Computed values

Calculations on Ga₃PAs₂ (Cc) with PET-OMat-S (machine-learned potential) yield an energy relative to the ordered Imm2 structure of -0.594 meV/atom. Calculations on Zn₃S₂Se (Cm) (Cm configuration) with Stillinger-Weber (force field) yield an energy relative to the ordered Imm2 structure of 1.680 meV/atom. With PBEsol, we obtain for Pb₃S₂Se (Cmcm) (remark: doubtful: it includes the strain energy of another functional's geometry) an energy relative to the ordered Imm2 structure of -1.728 meV/atom. Calculations on MgZn2O3 (Cc) with rigid-ion Morse (force field) yield an energy relative to the ordered Imm2 structure of -0.077 meV/atom. With B3LYP, we obtain for Sn₃SSeTe (C2) (C2 chemical order, 57% hetero-pairs) (remark: doubtful: it includes the strain energy of another functional's geometry) an energy relative to the ordered Imm2 structure of -0.047 meV/atom. Calculations on GaInScN₃ (C2/c) with r2SCAN+rVV10+SOC (remark: doubtful: it includes the strain energy of another functional's geometry) yield an energy relative to the ordered Imm2 structure of -0.735 meV/atom. Calculations on TaWTiC₃ (C2/c) with PBE (remark: doubtful: it includes the strain energy of another functional's geometry) yield an energy relative to the ordered Imm2 structure of -0.708 meV/atom. With PBE, we obtain for Al₂GaSb₃ (Cm) (Cm configuration) an energy relative to the ordered Imm2 structure of -0.255 meV/atom. With HSE06, we obtain for PbCd2S3 (Cc) (Cc order) (remark: doubtful: it includes the strain energy of another functional's geometry) an energy relative to the ordered Imm2 structure of -1.971 meV/atom. With PBEsol, we obtain for Al2GaP3 (Cc) an energy relative to the ordered Imm2 structure of -0.041 meV/atom. With PBEsol+D3(BJ), we obtain for Pb₂SrBaO₆ (Pmma) (Pmma chemical order, 67% hetero-pairs) (remark: doubtful: it includes the strain energy of another functional's geometry) an energy relative to the ordered Imm2 structure of 3.624 meV/atom. Calculations on AlGa₂N₃ (Cc) with PBE+D3(BJ) (remark: doubtful: it includes the strain energy of another functional's geometry) yield an energy relative to the ordered Imm2 structure of -0.189 meV/atom.